Computed values

## MoRuIr₆Co₄ [P1̄, No. 2]
vdW-DF-cx results
remark: doubtful: it includes the strain energy of another functional's geometry
formation energy referenced to the C2/m phases of RuIr<sub>3</sub>Co<sub>2</sub> and MoIr<sub>3</sub>Co<sub>2</sub>: -15.93 meV atom⁻¹

## Hf<sub>3</sub>TaNb<sub>2</sub>C<sub>6</sub> [C2/m, #12], (010) surface, 14.4 Å thin film
r2SCAN+SOC results
vacuum work function: 3.56 eV

## Sc<sub>2</sub>Zn<sub>2</sub>O<sub>5</sub> [P-3m1, #164], (10-10) surface, 11.0 Å thin film
optPBE-vdW results
theoretical lowest direct band-gap energy E<sub>dir</sub>: 2.124 eV

## Ag<sub>5</sub>Al<sub>7</sub> [P2/m, #10], Si-for-Al substitution (Si<sub>Al</sub>) (next to 7 Ag and 5 Al), on 1 of 14 sublattice sites
hybrid DFT (HSE06) results
density of states within about 0.4 eV of the Fermi energy: 0.281 states/eV per atom

## La<sub>2</sub>AgSi<sub>2</sub> [C2/m, #12], (010) surface, 6.6 Å thin film
DFT-PBEsol results
surface energy γ: 1.31 J m⁻²

## CaInB<sub>2</sub>O<sub>6</sub> [R-3, #148], Zn-for-In substitution (Zn<sub>In</sub>), on 1 of 4 sublattice sites
MACE-MPA-0 (machine-learned potential) results
substitutional energy: 2.46 eV

## Sr<sub>2</sub>InSn [Fm-3m, #225], (110) surface, 5.6 Å thin film
DFT (r2SCAN) results
average nearest-neighbor distance: 3.420 angstrom
film thickness t from the outermost nuclear positions: 3.330 angstrom
minimum interatomic distance: 3.403 angstrom

## TiMoCu [P4/nmm], (100) surface, 4.7 Å film
DFT (LDA) results
density of states within about 0.2 eV of the Fermi energy: 1.031 states/eV per atom

## La<sub>10</sub>In<sub>3</sub>Sb<sub>3</sub> [P-62m, #189], neutral interstitial In (In<sub>i</sub>), 32-atom cell, chemical potentials of the pure elements
PET-OMat-S (machine-learned potential) results
formation energy E<sub>f</sub>: -0.95 eV

## YScPt<sub>2</sub>Ag<sub>2</sub> [Pm, #6]
DFT (LDA) results
theoretical bandgap: 0.00 eV

## VNi<sub>14</sub>Ge [P4/mmm, #123], neutral Ni vacancy (Vac<sub>Ni</sub>) (site 2 of 5), 32-atom host supercell
hybrid DFT (HSE06) results
total spin moment per cell: 17.11 Bohr magnetons
maximum local spin moment: 1.222 Bohr magnetons

## Nb3Te4 [P63/m], Mn substituting for Nb, 1 in 18
hybrid DFT (HSE06) results
density of states within about 0.4 eV of the Fermi energy: 0.255 states/eV per atom
spin polarization P close to the Fermi level: -15.78 %
total spin moment per cell: 3.989 Bohr magnetons
maximum local spin moment: 4.368 Bohr magnetons

## Cu<sub>4</sub>TeSe<sub>5</sub> [Pmmn, #59], Bi-for-Se substitution (Bi<sub>Se</sub>) (next to 4 Cu), on 1 of 20 sublattice sites
DFT-PBEsol results
substitutional energy: 1.00 eV

## Cu<sub>2</sub>Al, (001) film, thickness ≈ 8 Å, indexed as {0001} in the underlying hexagonal cell, Ti substituted for the outermost Al
TM results
density of states within about 0.2 eV of the Fermi energy: 0.521 states/eV per atom

## Ir<sub>2</sub>Co<sub>5</sub>Ni<sub>3</sub> [Cm, #8], neutral Ni vacancy (V<sub>Ni</sub>) (site 2 of 3), 30-atom host supercell
DFT-PBEsol results
density of states within about 0.4 eV of the Fermi energy: 1.259 states/eV per atom
spin polarization P close to the Fermi level: -27.37 %
total spin moment per cell: 30.66 Bohr magnetons
maximum local spin moment: 1.759 Bohr magnetons

## Mg<sub>4</sub>AgIn<sub>5</sub> [P4/mmm, #123], (110) surface, 9.1 Å thin film
r2SCAN+SOC results
remark: doubtful: it includes the strain energy of another functional's geometry
surface energy γ: 0.65 J m⁻²

## MnCoGe [P6<sub>3</sub>/mmc, #194]
DFT-PBEsol results
net spin moment: 0.93 μB per atom
experiment: saturation moment per atom 0.92 μB (Ni2In type, approximate)

## Pb<sub>5</sub>GeSe<sub>6</sub> [P-62m, #189]
optPBE-vdW results
remark: doubtful: it includes the strain energy of another functional's geometry
enthalpy of formation: -0.43 eV atom⁻¹

## Pt<sub>2</sub>In<sub>3</sub> [P-3m1, #164], Zn-for-In substitution (Zn<sub>In</sub>) (11-fold site), on 1 of 18 sublattice sites
DFT-PBEsol results
substitutional energy: 0.23 eV

## fluorite-type PtSn<sub>2</sub>, Lu-for-Sn substitution (Lu<sub>Sn</sub>), on 1 of 16 sublattice sites
rev-vdW-DF2 results
substitutional energy: -1.99 eV

## CsNa<sub>2</sub>F<sub>3</sub> [Immm, #71], S-for-F substitution (S<sub>F</sub>) (6-fold site), on 1 of 15 sublattice sites
DFT (r2SCAN) results
remark: doubtful: it relaxed to a cell whose proportions differ from the given one's by over 8%
substitutional energy: 5.37 eV

## MoVSe<sub>3</sub>Te [P3m1, #156], Fe-for-vanadium substitution (Fe<sub>V</sub>), on 1 of 4 sublattice sites
PBEsol+DMFT results
maximum PM-phase persistent d-shell moment: 0.317 Bohr magnetons
highest instantaneous on-site magnetic moment of the d electrons: 1.855 Bohr magnetons

## ScMnPt<sub>2</sub> [P4/mmm, #123], neutral Sc vacancy (V<sub>Sc</sub>), 32-atom host supercell
DFT (r2SCAN) results
density of states within about 0.4 eV of the Fermi energy: 0.296 states/eV per atom
spin polarization P close to the Fermi level: -56.85 %
total spin moment per cell: 33.9 Bohr magnetons
maximum local spin moment: 4.162 Bohr magnetons

## ZrTi<sub>4</sub>Ir [C2/m, #12], (100) surface, 16.1 Å thin film
hybrid DFT (HSE06) results
vacuum work function: 3.50 eV